First-principles data

With LDA, we obtain for Li2GaAlO4 [C2/m] (+3% biaxial strain in the (001) plane) an elastic strain energy of 11.32 meV/atom and a mean in-plane stress (negative in compression) of 7.498 GPa.
Calculations on gahnite (zinc aluminate) (+3% (001) biaxial strain) with revPBE yield an elastic strain energy of 12.75 meV/atom and a mean in-plane stress (negative in compression) of 6.605 GPa.
With MEAM (force field), we obtain for wurtzite aluminium nitride (+1.2% (0001) biaxial strain) an elastic strain energy of 3.221 meV/atom and a mean in-plane stress (negative in compression) of 4.002 GPa.
Calculations on tetragonal SnZrSr<sub>2</sub>O<sub>6</sub> [I4/m] (-0.75% (100) biaxial strain) with MACE-MPA-0 (machine-learned potential) yield an elastic strain energy of 1.431 meV/atom and a mean in-plane stress (negative in compression) of -2.208 GPa.
With PET-OMat-S (machine-learned potential), we obtain for BaSr2Sn3O6 [C2] (-1.2% biaxial strain in the (001) plane) an elastic strain energy of 1.211 meV/atom and a mean in-plane stress (negative in compression) of -0.849 GPa.
With revPBE+D3(BJ), we obtain for hexagonal ordered Mg<sub>0.5</sub>Zn<sub>0.5</sub>O [P-6m2] (uniaxially strained by +1.6% along [0001], zero transverse strain) an elastic strain energy of 2.195 meV/atom and a uniaxial tensile stress (negative in compression) of 3.895 GPa.
With PET-OMAD-S (machine-learned potential), we obtain for hexagonal TiSiC<sub>2</sub> [P6<sub>3</sub>mc] (+1.5% (0001) biaxial strain) an elastic strain energy of 5.051 meV/atom and a mean in-plane stress (negative in compression) of 4.434 GPa.
With rev-vdW-DF2, we obtain for hexagonal MoSeTe [P-6m2] (+1% (0001) biaxial strain) an elastic strain energy of 2.375 meV/atom and a mean in-plane stress (negative in compression) of 1.736 GPa.
With PBEsol, we obtain for Tl2Ga2SeTe3 [Fmm2] (+1.5% uniaxial strain along [100], other dimensions held) an elastic strain energy of 1.330 meV/atom and a uniaxial tensile stress (negative in compression) of 1.076 GPa.
Calculations on a 2D sheet of ordered Mo<sub>0.75</sub>W<sub>0.25</sub>S<sub>2</sub> (strained +1.6% along both in-plane axes) with GFN1-xTB (tight binding) yield an elastic strain energy of 5.519 meV/atom and an average in-plane stress σ<sub>2D</sub> (+ tensile, − compressive) of 1.742 N/m.
With PET-OMAD-S (machine-learned potential), we obtain for orthorhombic nickel monosilicide [Pnma] (+1% (001) biaxial strain) an elastic strain energy of 1.993 meV/atom and a mean in-plane stress (negative in compression) of 2.668 GPa.
Calculations on orthorhombic ordered Sn<sub>0.5</sub>Ge<sub>0.5</sub> [Pmm2] (-1% uniaxial strain parallel to [010]) with SevenNet-l3i5 (machine-learned potential) yield an elastic strain energy of 0.393 meV/atom and a uniaxial tensile stress (negative in compression) of -0.432 GPa.
With PET-OMat-S (machine-learned potential), we obtain for monoclinic ordered Si<sub>0.5</sub>Ge<sub>0.125</sub>Sn<sub>0.375</sub> [Cm] (+1.2% (001) biaxial strain) an elastic strain energy of 2.315 meV/atom and a mean in-plane stress (negative in compression) of 1.133 GPa.
With PBE, we obtain for SiO2 [P6222] (-3% biaxial strain in the (0001) plane, other dimensions held) an elastic strain energy of 20.85 meV/atom and a mean in-plane stress (negative in compression) of -8.235 GPa.
Calculations on hexagonal Os<sub>3</sub>LaSi<sub>2</sub> [P6/mmm] (+1% uniaxial strain parallel to [11-20]) with PET-OMat-S (machine-learned potential) yield an elastic strain energy of 0.913 meV/atom and a uniaxial tensile stress (negative in compression) of 1.671 GPa.
With PBEsol, we obtain for cubic HfZnF<sub>6</sub> [Fm-3m] (ε<sub>biax</sub> = -3.6% in the (110) plane, all other strains zero) an elastic strain energy of 29.16 meV/atom and a mean in-plane stress (negative in compression) of -8.935 GPa.
With PBE+D3, we obtain for trigonal ordered In<sub>0.5</sub>Ga<sub>0.5</sub>N [P3m1] (uniaxially strained by -3% along [11-20], zero transverse strain) an elastic strain energy of 9.232 meV/atom and a uniaxial tensile stress (negative in compression) of -7.111 GPa.
Calculations on ZnCd3Te4 [P-43m] (-3.6% uniaxial strain along [110], other dimensions held) with PBE yield an elastic strain energy of 8.722 meV/atom and a uniaxial tensile stress (negative in compression) of -2.311 GPa.
Calculations on rhombohedral ordered AlSe<sub>0.5</sub>S<sub>0.5</sub> [R3m] (ε<sub>biax</sub> = +2.4% in the (0001) plane, all other strains zero) with r2SCAN+rVV10 yield an elastic strain energy of 11.05 meV/atom and a mean in-plane stress (negative in compression) of 3.083 GPa.
With rigid-ion Morse (force field), we obtain for orthorhombic Zn<sub>2</sub>MgO<sub>3</sub> [Cmc2<sub>1</sub>] (-1.6% uniaxial strain parallel to [010]) an elastic strain energy of 0.885 meV/atom and a uniaxial tensile stress (negative in compression) of -1.487 GPa.
Calculations on a sheet of Si3H (-2% biaxial strain in its plane) with LDA yield an elastic strain energy of 9.493 meV/atom and an average in-plane stress σ<sub>2D</sub> (+ tensile, − compressive) of -4.740 N/m.
Calculations on monoclinic Ga<sub>3</sub>ScMg<sub>2</sub>O<sub>8</sub> [Cm] (ε<sub>biax</sub> = +1.5% in the (001) plane, all other strains zero) with PBE yield an elastic strain energy of 4.892 meV/atom and a mean in-plane stress (negative in compression) of 4.753 GPa.
Calculations on a sheet of NbWS4 (+2.4% biaxial strain in its plane) with PET-MAD-S 1.6 (machine-learned potential) yield an elastic strain energy of 15.50 meV/atom and an average in-plane stress σ<sub>2D</sub> (+ tensile, − compressive) of 3.215 N/m.
Calculations on monoclinic Cu<sub>2</sub>NiCo<sub>3</sub> [Cm] (-2% uniaxial strain parallel to [010]) with MACE-MPA-0 (machine-learned potential) yield an elastic strain energy of 3.691 meV/atom and a uniaxial tensile stress (negative in compression) of -5.410 GPa.